DFT results

Formula  Theory  Remark  Calculated E_g (insulator) [eV]
amorphous Zr0.6Ba0.4O1.6/4H-SiC interface  dielectric-dependent PBE0  a learned potential made the glass  5.765
amorphous La0.9Hf0.1O0.94N0.4/4H-SiC interface  dielectric-dependent PBE0  a learned potential made the glass  3.082
amorphous Zn0.6Mg0.4O/4H-SiC interface  dielectric-dependent PBE0  a learned potential made the glass  3.809
amorphous Al0.7Ge0.3O1.65/GaN interface  dielectric-dependent PBE0  a learned potential made the glass  6.655
amorphous Si0.5Sr0.5O1.09N0.27 on GaN  dielectric-dependent PBE0  a learned potential made the glass  5.595
amorphous GaO1.09N0.27/GaN interface  dielectric-dependent PBE0  a learned potential made the glass  3.634
amorphous Hf0.8Si0.2O2 on GaAs  dielectric-dependent PBE0  a learned potential made the glass; this method failed its lab check  6.598
amorphous Ba2La2O5 on GaN  dielectric-dependent PBE0  a learned potential made the glass  4.245
amorphous Al2O3/InAlAs2 interface  dielectric-dependent PBE0  a learned potential made the glass; this method failed its lab check  7.250
amorphous Ti0.6Hf0.4O2 on monolayer WSe2  dielectric-dependent PBE0  a learned potential made the glass; this method failed its lab check  4.914
amorphous Hf0.7Lu0.3O1.85/Si interface  dielectric-dependent PBE0  a learned potential made the glass; this method failed its lab check  6.101
amorphous Mg0.8Si0.2O1.2/4H-SiC interface  dielectric-dependent PBE0  a learned potential made the glass  6.614
amorphous Ta0.8B0.2O2.3/Si3Ge interface  dielectric-dependent PBE0  a learned potential made the glass; this method failed its lab check  5.848
amorphous Mg0.7Ta0.3O1.45 on GaN  dielectric-dependent PBE0  a learned potential made the glass  6.243
amorphous Sc0.9Hf0.1O1.55 on InP  dielectric-dependent PBE0  a learned potential made the glass; this method failed its lab check  5.847
amorphous Er0.5Mg0.5O0.91N0.23/WSe2 monolayer interface  dielectric-dependent PBE0  a learned potential made the glass; this method failed its lab check; 4f levels left out  3.866